Computed values

According to DFT (PBEsol), Al_3 on the (101) face of α-cristobalite SiO₂, single silanol number 4.9 OH/nm² (unreacted with the surface) (remark: the same calculation in r2SCAN+rVV10 missed its lab check; may include a change of the surface itself; rests on an intact structure that is metastable against reacting with the surface) has an energy of the heaped or upright form less the flat-lying form of -0.25 eV.
At the r2SCAN ΔSCF on HSE06 geometries level, a Zr atom (bonded to 5 O at 2.04 to 2.48 Å; 2.5 Å from the defect's centre; 2.0 Å into the amorphous ZrO2 from the interface) at an O vacancy (charge 0; 3.1 Å into the amorphous ZrO2 from the interface) in a stack of amorphous ZrO2 on amorphous Al2O3 (remark: atoms' shifts narrowly missed their lab check; one small model of the interface; includes a wider rearrangement of the stack) shows a change in the same atom's Zr 3d binding energy on introducing the defect of -1.70 eV.
At the PBEsol on rescaled r2SCAN geometries level, the N-O pair (interstitial N and interstitial O) in copper in Fm-3m (108-site supercell, 3.71 Å apart, sharing 1 host neighbour, N beside 6 Cu, O beside 6 Cu) (remark: not checked against measurements) shows a pair binding energy (positive when binding is favorable) of 0.059 eV.
According to DFT (r2SCAN), Ir on Ni's site in NiSi2 in Fm-3m (remark: not checked against measurements) has an Ω_rel of 6.0 Å^3, a slope of the defect formation energy versus biaxial strain in the (001) plane (tensile positive) of -37 meV/% and a ∂E_form/∂ε for [100] uniaxial loading with free lateral relaxation, tensile strain positive of -11 meV/%.
According to r2SCAN-D4//ωB97X-D3(BJ), the gas-phase dissociative ionization e⁻ + SiCl3(OMe) → SiCl3 + OCH3⁺ (rearranged) + 2 e⁻ (remark: not checked against measurements) has a reaction threshold energy from thermochemistry at 0 K of 12.10 eV.
According to r2SCAN on HSE06 geometries, a Si monovacancy in zircon-type hafnium(IV) silicate (charge -1, spin 1/2, about C1 symmetry, nucleus: O with 1 O at 1.31 Å, part of the defect and with the most spin) has an oxygen-17 quadrupole coupling constant (QCC) of 18.7 MHz and an integrated spin magnetization in the atom's Voronoi volume of 0.651 electrons.
According to HSE06-D3(BJ)//r2SCAN+rVV10, the etch reaction CoCl2(s) + H(Me2amd)(g) → CoCl(Me2amd)(g) + HCl(g) (Me2amd = N,N'-dimethylacetamidinate) of CoCl₂ (bulk) in R-3m (remark: only r2SCAN+rVV10 has a lab check's verdict) has a ΔE_overall per atom removed of 2.47 eV.
At the PBE0-D3(BJ)//ωB97X-D3(BJ) level, cleavage of the IrF₂–O bond in gas-phase IrOF₂ (remark: not checked against measurements; includes a large, rough spin-orbit shift) shows a bond dissociation energy (BDE) at 0 K of 4.11 eV.
According to LC-ωPBE-D3(BJ)/SMD//B3LYP-D4, SiH₂(GeH₃)–GeH₃ + H2O (aqueous Si–Ge cleavage assisted by NH₃, SiGe cluster model) (3 further explicit waters, etchant at 1 mol/L, direct path with no adduct) (remark: this method missed its lab check) has a relative Gibbs energy of the pre-reactive complex (25 °C, separated reactants as zero) of 26.8 kJ mol⁻¹, a free energy of activation for the first step (Si–O bond formation with Si–Ge bond scission and H transfer) measured from the separated reactants at 25 °C of 80.8 kJ mol⁻¹, a Gibbs free energy of the intermediate (bond cleaved, new group on the central atom) relative to the separated reactants at 25 °C of 63.5 kJ mol⁻¹, a free energy of the hydrogen-transfer transition state TS2 with respect to the isolated reactants at 25 °C of 67.9 kJ mol⁻¹ and a G(product complex) − G(separated reactants) at 25 °C of -26.6 kJ mol⁻¹.
According to hybrid DFT (HSE06), CaMgPb in Pnma (r2SCAN structure, axes b < a < c) (remark: its Fermi surface is small, so slight doping could change this greatly) has an average carrier speed at the Fermi level of 2.86 ×10⁵ m/s.
At the DFT (PBEsol) level, Sc-doped wurtzite AlN with Sc on 29.2% of cation sites (stress-free, one quasi-random Al34Sc14N48 cell) shows an a lattice parameter of 3.245 Å and a unit-cell parameter c of 4.992 Å.
According to RPBE on r2SCAN+rVV10 geometries, one Li atom on free-standing single-layer 1H-MoS₂ with a lone substitutional Re on one Mo position (remark: the same calculation in r2SCAN+rVV10 missed its lab check) has an E_ads at the most favorable site, referenced to the isolated atom, positive for binding of 1.71 eV, an E_TS (through-sheet penetration, free atom = 0) of 1.64 eV, an energy of the lowest-energy site referenced to the adatom on the pristine sheet of -0.30 eV and an energy relative to an adatom on the pristine sheet at the transition state for passing through of 3.05 eV.